crystal  symmetry  functional  remark  ΔE relative to Cmce [meV atom⁻¹]
Br  Immm  DFT-LDA  doubtful  93.60